Calculated properties

compound; method; log₁₀ of the leakage current density through the gate stack [A/cm²]
TiN/HfO2 (2.75 nm)/SiO2 (0.4 nm) stack with 2 Al in the cap plane, 3 vacancies in the oxygen plane and 4 vacancies in the contact plane; Tsu-Esaki tunnelling with the PBEsol/HSE06 barrier and PBEsol band mass; -12.7
NbN on 2.5 nm HfO2 and 0.4 nm SiO2, cap plane with 3 Sc, oxygen plane with 2 N; Tsu-Esaki tunnelling with the PBEsol/HSE06 barrier and PBEsol band mass; -7.09
ZrN/1.8 nm HfO2/0.7 nm SiO2 (cap plane: 1 Al + 1 Y, O-plane vacancies: 3, contact-plane vacancies: 4); Tsu-Esaki tunnelling with the PBEsol/HSE06 barrier and PBEsol band mass; -4.64
MoC on the HfO2/SiO2 bilayer dielectric (2.5 nm/0.7 nm) with 1 niobium atom(s) at the contact plane and 2 scandium atom(s) at the cap plane; Tsu-Esaki tunnelling with the PBEsol/HSE06 barrier and PBEsol band mass; -6.89